First-principles data

DFT (r2SCAN) run on Ga₆P₄AsSb (Pm), Sb(Ga)⁰ defect (site 4 of 6), 24-atom simulation cell finished: mean outward shift of the defect site's first shell of neighbours = 0.176 Å, largest shift of a host atom = 0.411 Å